Calculated properties

Crystal  Functional  Remark  E_seg relative to the most stable bulk Rh site (negative = bound) [eV]
Cl diffusion along the Rh Σ5(001) twist GB (fcc)  r²SCAN  this method missed its lab check; may depend on the cell's width  -1.52